formula, symmetry, system, method, remark, result
alpha-Al2O3, -, "Ge-H pair (Ge_Al–H_i), charge -2, C3 symmetry", HSE06 at r²SCAN's lattice, -, H–Ge bond length at the defect 1.529 Å
zinc-blende SiGe, F-43m, "vacancy of Si next to interstitial H, an ordered alloy, charge 0, Cs symmetry", PBEsol at r²SCAN's lattice, -, "bond length r(H–Ge) at the defect centre (64-site cell, one-point Brillouin-zone sampling) 1.565 Å"
diamond-cubic Ge, Fd-3m, "interstitial H, at the measured lattice, charge -1, C3v symmetry", PBEsol, the cell may be too small, "bond length r(H–Ge) at the defect centre (64-site cell, one-point Brillouin-zone sampling) 1.680 Å"